{"formula": "LaY3Ge2I4", "sg": "Pm", "xc": "PBE+D3(BJ)", "average distance d_avg from La to the 6 nearest atoms [Å]": 3.116, "average distance d_avg from Y to the 6 nearest atoms [Å]": 3.024}
{"formula": "LaYTa2O8", "sg": "Cm", "xc": "DFT (PBEsol)", "average distance d_avg from La to the 6 nearest atoms [Å]": 2.389, "average distance d_avg from Y to the 6 nearest atoms [Å]": 2.280}